## LaCo4Sb12 (space group Im-3)
DFT-PBE results
lattice constant a: 9.214 Å

## tetragonal Pb2AlNbO6 (space group P4/mmm, #123)
DFT-PBE results
lattice constant a: 3.984 Å
c: 7.891 Å
mass density: 8.355 g cm⁻³
⟨d_NN⟩: 2.107 Å
shortest center-to-vertex distance in the Al coordination polyhedron: 1.950 Å
maximum first-shell Al–neighbour separation r_max: 1.992 Å

## rhombohedral ordered GaP0.2As0.4Sb0.4 (space group R3m, #160)
DFT-PBE results
lattice constant a: 4.163 Å
c: 51.08 Å
mass density: 5.023 g cm⁻³
⟨d_NN⟩: 2.496 Å
shortest center-to-vertex distance in the As coordination polyhedron: 2.481 Å
maximum first-shell As–neighbour separation r_max: 2.532 Å

## monoclinic TiMnO3F2 (space group P2_1/m, #11)
PBE+U results
lattice constant a: 3.660 Å
length of lattice vector b: 9.859 Å
c: 5.271 Å
interaxial angle β in the conventional cell: 106.2 deg

## tetragonal EuFe4Si2 (space group P4_2/mnm, #136)
PBE+U results
lattice constant a: 7.243 Å
c: 3.734 Å

## monoclinic MgSnC2N4 (space group C2/m, #12)
DFT-PBE results
lattice constant a: 9.968 Å
length of lattice vector b: 3.493 Å
c: 6.412 Å
mass density: 3.384 g cm⁻³
⟨d_NN⟩: 1.521 Å
interaxial angle β in the conventional cell: 101.3 deg

## TaNbC (space group P3m1), P3m1 order with 33% unlike pairs
DFT-r2SCAN results
lattice constant a: 3.123 Å
c: 14.89 Å
mass density: 11.32 g cm⁻³
⟨d_NN⟩: 2.192 Å

## orthorhombic Ti3HfCN3 (space group Amm2, #38)
DFT-PBE results
lattice constant a: 3.087 Å
length of lattice vector b: 8.700 Å
c: 6.164 Å
mass density: 7.546 g cm⁻³
⟨d_NN⟩: 2.146 Å
shortest center-to-vertex distance in the N coordination polyhedron: 2.143 Å